Calculated properties

According to transition-state theory on r²SCAN+rVV10, the reaction MoCl5 → MoCl4* + Cl* at a full inhibitor layer of acetylacetone (enol) (bound by Hacac → C5H7O2* + ½ H2; 2.4 per nm²), less one molecule per cell, on bare Pt(111) surface (1.67 nm² cell, gas at 10 Pa) (remark: not checked against measurements; with estimated vibrations) has an activation energy of the reaction from the adsorbed state, from the local Arrhenius slope at 400 °C of 0.39 eV, a log10 of the prefactor of the reaction from the adsorbed state in s⁻¹ at 400 °C of 13.2, a log10(k/s⁻¹) from the adsorbed state at 400 °C of 10.3, a log kb (base 10, backward reaction, s⁻¹) at 400 °C of 10.5 and a log10 of the one-way (forward) rate per site in s⁻¹ at 400 °C, with no reverse reaction of 4.1.
At the LAK on r²SCAN geometries level, an O atom (bonded to 1 In and 2 Ga; 3.72 Å from the defect) at interstitial H (charge -1; as H on metal; nearest metals Zn at 1.7 Å, Zn at 1.8 Å, In at 2.1 Å, In at 3.1 Å and In at 3.3 Å) in amorphous phase of In-Ga-Zn-O with 2:1:1 cation stoichiometry (remark: such values missed their lab check; a learned potential made the glass; usually not the lowest form at this charge) shows a ¹⁷O NMR quadrupolar coupling parameter C_Q of 4.02 MHz.